Computed values

Task: estimate the HISS+SOC result for Ta4Pt4SiGe3 (space group Pm, No. 6) (remark: doubtful: it includes the strain energy of another functional's geometry).
Answer: energy of mixing from TaPtSi and TaPtGe in the Pnma structure -6.606 meV/atom